{"compound": "amorphous InGaZnO4 with a surface OH density of 6.9 nm⁻²", "system": "Ti atom (in Cl3Ti; bonded to 3 Cl, and to 2 O of the surface) of the adsorbed product of the step O-H* + TiCl4 → O-TiCl3* + HCl, coverage = 0.86/nm2", "method": "r2SCAN ΔSCF on r2SCAN+rVV10 geometries", "remark": "not checked against measurements; one small patch, and a learned potential made the glass; the surface is metastable, as it has a lower form; the product may have lower forms; less sure, as electrons probably drifted into a level that the hole pulls down; less sure for a transition metal in a compound", "ΔEB(Ti 2p3/2) relative to Ti bound to 4 Cl in TiCl4(g) [eV]": -2.25, "Ti 2p3/2 core-level shift minus its initial-state part, relative to Ti bonded to 4 Cl in gas-phase TiCl4 [eV]": -1.16}
{"compound": "bare (100) surface of TiN", "system": "ordered monolayer of the alkyne C14H26 (R-C≡CH → RCC* + ½ H2, R = dodecyl), molecular coverage 4.48 nm⁻², 2 per periodic cell", "method": "BEEF-vdW on rev-vdW-DF2 geometries", "remark": "not checked against measurements", "SAM formation energy per molecule vs the unfunctionalized surface and gas-phase precursor (negative if exothermic) [eV]": -1.09, "WF of the uncoated surface [eV]": 3.14}
{"compound": "the gas-phase ion-pair formation e⁻ + PbMe2 → PbMe⁺ + CH3⁻ + e⁻", "method": "B2GP-PLYP-D3(BJ)//ωB97X-D3(BJ)", "remark": "not checked against measurements", "thermochemical onset at 0 K [eV]": 8.61}
{"compound": "the reaction SiHCl3* → SiHCl2* + Cl* on Cu(111)", "method": "r2SCAN+rVV10//rev-vdW-DF2", "remark": "the same calculation in rev-vdW-DF2 missed its lab check", "activation energy from the adsorbed reactant [eV]": 0.66, "apparent activation energy relative to the gas-phase reactant [eV]": 0.16}
{"compound": "low quartz (silicon dioxide)", "system": "pair made of an Al substitutional on Si and a F substitutional on O, charge -1, spin 1/2, about C1 symmetry, nucleus: O with 2 Si at 1.61 to 1.65 Å, 1.65 Å from the atom with the most spin", "method": "PBEsol on HSE06 geometries", "remark": "this charge is never the stable one", "¹⁷O hyperfine coupling (Axx + Ayy + Azz)/3 [MHz]": -80.9, "¹⁷O dipolar hyperfine coupling T (A∥ = a_iso + 2T) [MHz]": -16.4, "CQ(¹⁷O) [MHz]": -4.26, "net unpaired spin inside the atomic Voronoi polyhedron [electrons]": 0.109}
{"compound": "clean Ta(110)", "system": "ordered monolayer of the phosphonic acid C12H27O3P (R-PO(OH)2 → RPO3* + H2, R = dodecyl), molecular coverage 5.21 nm⁻², 2 per periodic cell", "method": "rev-vdW-DF2", "remark": "this kind of calculation missed its lab check; such tilts were far too large", "average angle between the molecular tails and the surface normal [degrees]": 26.5}
{"compound": "OH-terminated amorphous Al2O3 (7.2 OH nm⁻²)", "system": "reaction O-[C3H9Si]* + MoF6 → O-MoF5* + [C3H9Si]F at a full inhibitor layer of (dimethylamino)trimethylsilane (bound by SiMe3(NMe2) + H* → SiC3H9* + C2H7N; 2.7 per nm²), less one molecule per cell,, cell footprint 1.11 nm², gas pressure set to 10 Pa", "method": "transition-state theory on optB88-vdW//r2SCAN+rVV10", "remark": "not checked against measurements; an unconfirmed saddle; one patch of a glass that a learned potential made; the slab has a lower form; with estimated vibrations", "common logarithm of the net per-site reaction rate in s⁻¹ at 250 °C, competition from other reactions ignored": -2.3, "common logarithm of the net per-site reaction rate in s⁻¹ at 400 °C, competition from other reactions ignored": -2.0, "common logarithm of the net per-site reaction rate in s⁻¹ at 550 °C, competition from other reactions ignored": -1.7}
{"compound": "Pca2₁ Hf0.5Zr0.5O2 with 6.25% Gd on cation sites, compensated by vacancies on 1.56% of O sites", "system": "epitaxial constraint: polar phase (111), biaxial strain -2%, orientation of lowest energy for this phase, 1 SQS, Hf15Zr15Gd2O63", "method": "DFT (LDA)", "remark": "not checked against measurements", "relative energy (polar Pca2_1 film = 0) [meV per formula unit]": -0.6}
{"compound": "gaseous Ru(cod)(CO)3", "system": "name: tricarbonyl(1,5-cyclooctadiene)ruthenium", "method": "binary-encounter-Bethe (BEB) theory on Hartree-Fock orbitals with an ωB97M-V threshold", "remark": "not checked against measurements; Hartree-Fock's electronic state may differ from DFT's", "total cross section for ionization by electron impact at 50 eV [Å²]": 28.3, "total cross section for ionization by electron impact at 70 eV [Å²]": 30.8, "total cross section for ionization by electron impact at 100 eV [Å²]": 30.6, "total cross section for ionization by electron impact at 200 eV [Å²]": 25.2, "total cross section for ionization by electron impact at 500 eV [Å²]": 15.2, "total cross section for ionization by electron impact at 1000 eV [Å²]": 9.30}
{"compound": "Na–Ru pair (neutral atoms, isolated)", "system": "in the lowest electronic state located", "method": "scalar-relativistic r2SCAN", "HOMO level at 1.1 Å separation [eV]": -3.82, "HOMO level at 1.2 Å separation [eV]": -3.98, "HOMO level at 1.3 Å separation [eV]": -4.24, "HOMO level at 1.4 Å separation [eV]": -4.07, "HOMO level at 1.5 Å separation [eV]": -3.84, "HOMO level at 1.6 Å separation [eV]": -3.60}
{"compound": "the gas-phase dissociation HfCl(NH2) → Hf(NH2) + Cl", "method": "CCSD(T)//ωB97X-D3(BJ)", "remark": "not checked against measurements; the spin-orbit correction may lower a closed shell slightly too much", "ΔE_diss(0 K) [eV]": 5.23}
{"compound": "HfO2 (Pca2₁) doped with Ti at 6.25% of the cation sublattice", "system": "epitaxial constraint: polar phase (111), biaxial strain +1%, orientation of lowest energy for this phase, 1 SQS, Hf30Ti2O64", "method": "r2SCAN+rVV10", "effective coordination number of Ti": 5.7, "mean bond length of titanium atoms [Å]": 2.006, "effective coordination number of Hf": 6.7, "mean bond length of hafnium atoms [Å]": 2.133, "effective coordination number of O": 3.4, "mean bond length of oxygen atoms [Å]": 2.123}
{"compound": "diamond cubic Si", "space_group": "Fd-3m", "system": "interstitial W", "method": "DFT (r2SCAN)", "remark": "the spin is unsure; a lower state may be missing", "no. of unpaired e⁻ (charge +2)": 2, "no. of unpaired e⁻ (charge +1)": 1, "no. of unpaired e⁻ (charge 0)": 0.0, "W local moment for q = +2 (PAW sphere) [μB]": 0.75, "W local moment for q = +1 (PAW sphere) [μB]": 0.36}
{"compound": "gaseous COF2", "method": "PBE0-D3(BJ)", "dipole moment μ [D]": 1.10, "energy of the highest-lying occupied molecular orbital [eV]": -10.40, "theoretical E_gap (HOMO-LUMO) [eV]": 9.94, "E_ZPVE [kJ/mol]": 37.5, "entropy at 298 K and standard pressure [J/(mol K)]": 259, "wavenumber of the strongest IR-active mode in the harmonic approximation [cm^-1]": 1996}
{"compound": "gaseous NbCl5(AsH3)⁻", "system": "doublet, anion of: (arsine)pentachloroniobium", "method": "ωB97X-D3(BJ)", "zero-point energy [eV]": 0.850}
{"compound": "AlN in the wurtzite structure with 25% Mg and 25% Hf cation substitution and with doped and dopant-free cation planes alternating along c", "system": "monodomain state, Al24Mg12Hf12N48 cell at its equilibrium lattice parameters", "method": "r2SCAN+rVV10", "remark": "this method missed its lab check", "piezoelectric charge constant d33 [pm/V]": 19.3, "piezoelectric charge constant d31 [pm/V]": -7.2, "piezoelectric charge constant d15 [pm/V]": -4.4, "d33,f with in-plane substrate clamping, along c [pm/V]": 10.55}